First-principles data

We ran LDA on gadolinium-doped tetragonal HfO2 (space group P42/nmc) with Gd on 6.25% of its cation sites and compensating vacancies on 1.56% of its O sites (clamped to the polar phase's (111) plane at -2% biaxial strain, in its own lowest orientation, one quasi-random Hf30Gd2O63 cell) (remark: the same calculation in r2SCAN+rVV10 missed its lab check; the tetragonal cell is distorted, and is tetragonal only on average; linear only in small fields) and found that its average clamped static dielectric constant is 26.0, its static permittivity normal to the film at fixed strain, with its fourfold axis at about 55° to the film's normal is 25.3, its ε_min^S (static, smallest principal value) is 19.5, its intermediate principal clamped static permittivity ε^S is 27.4 and its largest principal static relative permittivity ε^S is 31.2.
When Y–Sc co-doped polar o-phase HfO2 (Pca2_1) with Y on 3.12% and Sc on 3.12% of cation sites, compensated by vacancies on 1.56% of O sites (stress-free, one quasi-random Hf30YScO63 cell) is calculated with LDA, the average clamped static dielectric constant is 20.9, the static k value along the long a-axis at fixed strain is 18.8, the static relative permittivity εr along the b axis at constant strain is 22.7 and the low-frequency dielectric constant along [001], the polar axis, at constant strain is 21.3.